DFT results

DFT-HSE06 predicts that the P$_{\mathrm{In}}$–Cd$_{\mathrm{In}}$ complex in ZB InP (minimum-energy configuration at every charge state) has a hydrostatic strain-induced shift in formation energy for charge state q = -1 at ΔV/V = -1.5%, with E$_{F}$ at the valence band maximum of -86 meV, a formation energy relative to the unstrained crystal at -2% biaxial strain in the (001) plane, most stable orientation, defect charge -1, Fermi energy at the valence band edge of -201 meV, a change in defect formation energy at -1% strain under uniaxial stress along [110] for charge state -1, most favorable orientation, Fermi level at the VBM of -113 meV and a change in defect formation energy at +1% strain under uniaxial stress along [110] for charge state -1, most favorable orientation, Fermi level at the VBM of -45 meV.